[DFT (PBEsol)] Mn3Pt [P-4m2], +0.8% uniaxial strain along [100]: magnetization M = 0.00 μ_B/atom
[HSE06+D3] indium(III) telluride [Cmc2₁]: calculated lowest direct band-gap energy E_dir = 1.010 eV [observed: In2Te3 (F-43m): smallest direct gap = 1.14 eV (298 K)]